DFT results

Calculations on LuSnSbO6 in P312 (temperature: 300, grain: 20, mass of: Sn, mass: 69.7) with Boltzmann equation in r²SCAN, with Sn's mass set to 69.7 yield an average lattice thermal conductivity at 300 K for a grain size of 20 nm (BTE, r2SCAN, atomic mass of one element modified) of 4.30 W m⁻¹ K⁻¹.
Calculations on Ca3SnTe4 in P4/mmm with HSE06 yield a calculated E<sub>g</sub> of 1.00 eV.
With r²SCAN, we obtain for a (112̄3) slab of lithium praseodymium sulfide Li₃PrS₃ in R3̄ a specific surface energy of 0.45 J m⁻².
With r²SCAN+rVV10, we obtain for PrSeBr in P21/c an E<sub>f</sub> of -2.19 eV atom⁻¹.
Calculations on Nb<sub>4</sub>GaC<sub>2</sub> in Cmcm with r²SCAN yield a bulk modulus of 224 GPa.
Calculations on hexagonal niobium disilicide with r²SCAN, for the best-conducting or the mean polarisation (remark: above a zero of ε1 at 0.81 eV that is too damped to count) yield an energy ħω_pl of the lowest plasma resonance (highest-conductivity or mean polarisation) of 20.38 eV.
With r²SCAN, quasi-harmonic to first order, we obtain for Nb<sub>3</sub>AsTe<sub>3</sub> in P6<sub>3</sub>/m a direction-averaged linear expansion coefficient α<sub>L</sub>(300 K) computed with the r2SCAN functional of 10.3 ppm/K, a r²SCAN mean coefficient of linear thermal expansion (CLTE) between 300 and 1000 K of 10.9 ppm/K, an average Grüneisen parameter at 300 K (r2SCAN) of 1.30 and a constant-volume thermal pressure coefficient at 300 K from the r2SCAN functional of 2.11 MPa/K.
With r²SCAN, we obtain for HfReSi(20-21) in P-62m a specific surface energy of 2.88 J m⁻².
With r²SCAN, we obtain for MgNi<sub>2</sub>O<sub>3</sub> in Immm a magnetic moment per atom of 0.00 Bohr magnetons per atom.
Calculations on La<sub>4</sub>ThSbTe<sub>4</sub>(001) in I4/m with r²SCAN+rVV10 yield a specific surface energy of 0.63 J m⁻².
Calculations on Pb<sub>3</sub>GeO<sub>8</sub> in Immm with r²SCAN, Reuss's bound at 300 K yield a r2SCAN-calculated K<sub>Reuss</sub> at 300 K of 138.9 GPa.
With phonons alone in PBEsol, at 300 K, we obtain for Ni3Si in Pm-3m an electron mean free path λ (300 K) of 11.0 nm.